Calculations on cubic SrCdSi (space group F$\bar{4}$3m) with r2SCAN+rVV10 yield a net magnetization of 0.00 Bohr magnetons per atom.
With r2SCANh, we obtain for Th3P4-type Th$_3$Sb$_4$ a net magnetization of 0.00 Bohr magnetons per atom.